We ran DFT-PBEsol on MgCa2Ba (P4mm) and found that its energy of formation is -0.03 eV per atom.